With HISS, we obtain for a-HfO2/a-InGaZn4O7 interface with a nearby oxygen vacancy (d = 0.8 Å from interface 2 into a-HfO2, local coordination 3 × Hf) (remark: one site in one model; shallow levels aren't counted; the defect moves or rebonds away from this site; a lower structure may be missing) a lowest-formation-energy charge state across the whole amorphous InGaZn4O7 band gap of 2 e.